Calculated properties

compound & symmetry & system & functional & remark & relative contribution of under-coordinated atoms to the ballistic conductance [%] \\
\hline
Al$_3$Hf & I4/mmm, No. 139 & freestanding [100]-oriented nanowire, 1.15 nm in diameter,, D022 structure, 24 atoms per repeat unit (Al$_{18}$Hf$_6$), 300 K, current along the wire axis, projected onto atomic spheres & DFT (r2SCAN) & partly reconstructed from the ideal cut & 77.0 \\